Simulation summary

According to r2SCAN, tetragonal BeScSiP [No. 129] has a net magnetic moment of 0.00 μB/atom.
According to r2SCAN+U, CaNiMn2O5 [Pbcm] has a net magnetic moment of 0.00 μB/atom.
At the r2SCAN level, Na2HgPb [F-43m] shows a net magnetic moment of 0.00 μB/atom.
At the r2SCAN level, monoclinic AlBe2CuSe4 [No. 7] shows a net magnetic moment of 0.00 μB/atom.
At the r2SCAN+U level, K3NiSiO5 [P1] (remark: the magnetic order is undecided) shows a net magnetic moment of 0.10 μB/atom.
According to r2SCAN, tetragonal WRuKO6 [No. 129] has a net magnetic moment of 0.00 μB/atom.
At the r2SCAN+rVV10 level, orthorhombic BeRbP [No. 64] shows a net magnetic moment of 0.00 μB/atom.
According to r2SCAN, rhombohedral Mn3Li2Sb2O12 [No. 148] (remark: the magnetic order is undecided) has a net magnetic moment of 0.47 μB/atom.
According to r2SCAN, rhombohedral PrPb3TlTe5 [No. 160] (remark: 4f moments left out) has a net magnetic moment of 0.00 μB/atom.
According to r2SCAN, cubic Tl2Na [No. 227] has a net magnetic moment of 0.00 μB/atom.
At the r2SCAN+rVV10 level, monoclinic HfTl2Cl6 [No. 14] shows a net magnetic moment of 0.00 μB/atom.
At the r2SCAN level, Gd2RhAl6Si4 [R-3m] (remark: the magnetic order is undecided) shows a net magnetic moment of 1.10 μB/atom.